Rb₂PaI₄Cl₂ [#12] | r2SCAN+rVV10 | magnetisation: 0.033 T
Sc₄AgAl [#12] | r2SCAN | magnetisation: 0.26 T | spin polarisation at Fermi level: 28 %
Na₂Li₂RhO₄ [#12] | r2SCAN | magnetisation: 0.12 T
MnZrF₆ [#12] | r2SCAN+U+rVV10 | magnetisation: 0.53 T